| Crystal | Space group | Method | Average volume per atom [Å3/atom] |
|---|---|---|---|
| monoclinic TaCoCa₂O₆ | P2₁/c | r2SCAN+U | 11 |